Simulation summary

compound	space group	system	theory	remark	surface formation energy [J/m2]	measured
Ta2NbGe6	C222	(001)-oriented surface, 13.6 Å slab	DFT (LDA)	doubtful: it includes the strain energy of another functional's geometry	2.19	-
alpha-PbO2-type GeO2	Pbcn	(100) surface, 6.5 Å film	DFT-PBEsol	-	1.63	-
InGaMgO4	R3m	(11-20) surface, 5.0 Å film	DFT-r2SCAN	doubtful: it includes the strain energy of another functional's geometry	1.40	-
elemental chromium	Im-3m	(001)-oriented surface, 12.7 Å slab	DFT-PBEsol	doubtful	3.72	Cr (bcc, Im-3m): mean surface energy 2.32 J/m² (value for 0 K)
anatase-type iridium(IV) oxide	-	(001)-oriented surface, 12.1 Å slab	WC	doubtful: it includes the strain energy of another functional's geometry	1.44	-
CoAl2	P-3m1	(10-10) surface, 9.5 Å film	DFT-PBE	-	1.11	-
MnFe	P4/mmm	(101)-oriented surface, 5.9 Å slab	PET-OMat-S (machine-learned potential)	-	2.52	-
orthorhombic strontium difluoride	-	(010)-oriented surface, 7.5 Å slab	DFT-PBEsol	-	0.58	SrF2 (fluorite, Fm-3m): surface energy 0.42 J/m² (controlled cleavage)
nickel	-	(111)-oriented surface, 9.9 Å slab	PET-OMat-S (machine-learned potential)	-	2.05	Ni (Fm-3m): mean surface energy 1.73 J/m²
Ag2HgSiTe4	I-42m	(100) surface, 9.4 Å film	DFT-r2SCAN	-	0.40	-
zirconium(IV) silicate	F-43m	(110)-oriented surface, 11.7 Å slab	DFT-PBE	doubtful: it includes the strain energy of another functional's geometry	1.39	-
anatase-type tin(IV) oxide	I41/amd	(100)-oriented surface, 6.0 Å slab	SevenNet-0+D3(BJ) (machine-learned potential)	-	1.15	-
aluminium arsenide	-	(110)-oriented surface, 10.1 Å slab	PBE+D4	doubtful: it includes the strain energy of another functional's geometry	0.95	-
β-quartz-type beryllium difluoride	-	(10-11)-oriented surface, 13.3 Å slab	SevenNet-l3i5+D3(BJ) (machine-learned potential)	-	0.65	-
CoAgAl2	P4/mmm	(110)-oriented surface, 4.0 Å slab	DFT-PBEsol	-	1.68	-
AuSn2	Fm-3m	(111) surface, 11.6 Å film	SevenNet-0 (machine-learned potential)	-	0.26	-